{"compound": "Ga2 S1 Se1", "space_group": "P-6m2", "system": "P-6m2-ordered, unlike-pair fraction 0%", "method": "PET-OMAD-S+D3(BJ) (machine-learned potential)", "formation energy from the elements [eV/atom]": -0.6}